First-principles data

monoclinic Ta4CN3 in Pm, No. 6
functional: HISS+SOC
calculated band gap: 0.00 eV

monoclinic AlBN2 in Cm, No. 8, -0.5% biaxial strain in the (100) plane
functional: HSE06
calculated band gap: 4.34 eV

KAu2PSe4 in I222, at 1.5 GPa
functional: evGW0@r2SCAN
calculated band gap: 1.96 eV

Ga3AsSb2 in P-4m2
functional: r2SCANh
calculated band gap: 0.77 eV

trigonal ordered Rb0.5K0.5ZnP in P-3m1, No. 164
functional: M06-SX
calculated band gap: 1.39 eV

orthorhombic TiO2 in Pna2_1, No. 33, -1% uniaxial strain along [010]
functional: HSE06
calculated band gap: 4.96 eV
expt.: unstrained TiO2 (phase not stated): band gap = 3.03 eV (300 K)

Ga2Al2AsSb3 in R3m
functional: LAK
remark: doubtful: so small a gap may close between the k-points
calculated band gap: 0.06 eV

Hf2Ti3VIn2C2 in Fmmm
functional: r2SCAN+SOC
calculated band gap: 0.00 eV